PBEsol+D3(BJ) run on hexagonal strontium monotelluride (SrTe) [P63/mmc, No. 194], (10-10) surface, 8.0 Å film finished: specific surface energy = 0.79 J m-2
SevenNet-0 (machine-learned potential) run on CsBeF3 [P212121], (001) surface, 19.4 Å film finished: specific surface energy = 0.13 J m-2
HISS run on orthorhombic Al3CoCu2Sc2Zr [Amm2, No. 38], (010) surface, 17.0 Å film (remark: doubtful: it includes the strain energy of another functional's geometry) finished: specific surface energy = 1.55 J m-2
r2SCAN+D3(BJ)+SOC run on tetragonal C3HfZr2 [I4/mmm, No. 139], (001) surface, 13.9 Å film finished: specific surface energy = 2.01 J m-2